N on O's site in amorphous In-Ga oxide (In:Ga = 3:1), at an O site originally bonded to In at 2.15 Å, In at 2.16 Å, In at 2.17 Å, In at 2.21 Å | r2SCAN meta-GGA (remark: a learned potential made the glass; not checked against measurements, and a related check on crystals missed; one site in one model) | energy of the oxygen vacancy filling reaction with half a molecule of N2 (defect charge 0 unfilled and -1 filled, Fermi level at the conduction band minimum, negative if favoured) -0.10 eV | energy of the oxygen vacancy filling reaction with half a molecule of N2 (defect charge +2 unfilled and -1 filled, Fermi level at the conduction band minimum, negative if favoured) 0.24 eV
NiSi [Pnma], free-standing wire, 0.42 nm across and running along [100],, longitudinal transport at 300 K, one 6-atom Ni3Si3 unit per period | PBEsol on rescaled r2SCAN geometries (remark: not checked against measurements; partly reconstructed from the ideal cut; gapped, so only thermal carriers conduct and the value is very unsure) | ballistic conductance 0.0438 G₀ | ballistic Landauer conductance per cross-sectional area G/A 0.0244 ×10¹⁵ S/m² | ballistic conductance per unit area normalised by its bulk value 0.0374 | conductivity relative to bulk at the same constant relaxation time 0.0095
the reaction (CH3)3CN* → CH3C(CH2)(CH3)N* + H* on Si-terminated TaSi2(10-12) | RPBE//rev-vdW-DF2 (remark: not checked against measurements) | reaction energy for separately adsorbed reactants and products -0.21 eV
a-InZnO (In:Zn = 5:1), metal with a share of the trapped electrons at interstitial H (charge -1; with two electrons trapped on metals) | r2SCAN meta-GGA (remark: such values missed their lab check, which had only other elements; a learned potential made the glass; most sites may ionize in a larger cell; most sites include a lasting rearrangement of the glass; most sites are probably less stable than at charge +1) | mean abs(C_Q) of ¹¹⁵In bonded to 5 O (6 sites) 231 MHz
m-ZrO2, (Si_Zr + F_i) complex, charge state -1 | r2SCAN meta-GGA (remark: such values missed their lab check, which had only other elements) | initial-state Zr 3d core-level binding-energy shift relative to the perfect crystal (single atom 3.4 Å from the defect center, lower value of the 2 inequivalent sites at that distance) -0.24 eV | initial-state Zr 3d core-level binding energy shift relative to the pristine crystal for an atom 3.4 Å from the defect center (higher value of 2 inequivalent site types at that distance) 0.05 eV | initial-state Zr 3d BE shift vs. pristine bulk (one atom, 3.5 Å from defect center) -0.28 eV | initial-state Zr 3d BE shift vs. pristine bulk (one atom, 3.6 Å from defect center) -0.25 eV | initial-state Zr 3d BE shift vs. pristine bulk (one atom, 3.7 Å from defect center) -0.28 eV
uncovered (111) face of copper, N atom (in FN; bonded to F, and to 3 Cu of the surface) of reacted NF3 (split into FN (on Cu) and 2 × F (on Cu)), at a coverage of 1.14/nm² | r2SCAN ΔSCF on r2SCAN+rVV10 geometries (remark: not checked against measurements; other products may be lower) | work-function-corrected N 1s binding energy shift vs. N with 3 bonded F neighbours in NF3 vapour (Φ of the adsorbate-free surface added) -11.46 eV | initial-state contribution to ΔCEBE(N 1s) w.r.t. N bonded to 3 F in an isolated NF3 molecule, with the work function φ of the adsorbate-free slab added -5.54 eV | N 1s binding-energy shift due to final-state effects, relative to nitrogen bonded to 3 fluorine atoms in gaseous NF3, after adding the work function of the surface without adsorbates -5.92 eV
AlEt3 adsorbed on β-Si3N4(0001) with 6.0 F and 6.0 NH per nm², coverage 0.67 per nm², intact | r2SCAN+rVV10 (remark: at best metastable, as a reacted form is lower in r2SCAN+rVV10) | slab deformation energy 0.06 eV | adsorbate strain energy (distortion/interaction analysis) 0.12 eV | adsorbate-surface interaction energy relative to the deformed fragments -1.08 eV | nonlocal dispersion contribution to the adsorption energy -0.51 eV
pair of neutral He and Ga atoms in vacuum, lowest of the calculated electronic states | scalar-relativistic r2SCAN | highest occupied one-electron energy level at an internuclear separation of 0.7 Å -4.44 eV | highest occupied one-electron energy level at an internuclear separation of 0.8 Å -4.19 eV | highest occupied one-electron energy level at an internuclear separation of 0.9 Å -4.01 eV | highest occupied one-electron energy level at an internuclear separation of 1 Å -3.85 eV | highest occupied one-electron energy level at an internuclear separation of 1.1 Å -3.71 eV | highest occupied one-electron energy level at an internuclear separation of 1.2 Å -3.59 eV